Computed values

BF₂O₃RaSc (space group P6̄2c)
functional: r2SCAN
formation enthalpy: -3.54 eV per atom

La₂Pd₃Si (space group Pmm2)
functional: r2SCAN
formation enthalpy: -0.90 eV per atom

CaNi3 (space group R-3m)
functional: r2SCAN+rVV10
formation enthalpy: -0.10 eV per atom

ordered Cd₀.₂₅Zn₀.₇₅O (space group P4̄3m)
functional: r2SCAN+rVV10
formation enthalpy: -1.52 eV per atom

AsBa₃P₂ (space group P6̄2m)
functional: r2SCAN+rVV10
formation enthalpy: -1.25 eV per atom

AgY₂Zn₁₆ (space group R3m)
functional: r2SCAN
formation enthalpy: -0.28 eV per atom

AlAuSSe (space group I2₁2₁2₁)
functional: r2SCAN
formation enthalpy: -0.64 eV per atom

ordered In₀.₂₅Al₀.₇₅As (space group P4̄3m)
functional: r2SCAN
formation enthalpy: -0.56 eV per atom